With HSE06 hybrid DFT, we obtain for the gallium-lanthanum pair (Ga_Zr–La_Zr) in monoclinic zirconium oxide (charge -1, spin 1/2, about C1 symmetry, nucleus: Zr with 7 O at 2.02 to 2.34 Å, 2.14 Å from the atom with the most spin) (remark: this charge is never the stable one; the isotropic part lacks core polarization) a b(⁹¹Zr) (axial hf coupling, A∥ = a + 2b) of -1.12 MHz. With r²SCAN on HSE06 geometries, we obtain for F on O's site next to W on Hf's site in HfZrO4 [Pc] (polar orthorhombic phase, Hf and Zr in alternate (001) planes, charge -1, spin 1, on the O site with 2 Hf and 1 Zr at a mean 2.11 Å, about C1 symmetry, nucleus: Zr with 7 O at 2.04 to 2.28 Å, 3.39 Å from the atom with the most spin) (remark: hardly checked against measurements for such a metal; the isotropic part lacks core polarization; in a test radical the isotropic part was over 25% off the all-electron value) a b(⁹¹Zr) (axial hf coupling, A∥ = a + 2b) of 0.49 MHz.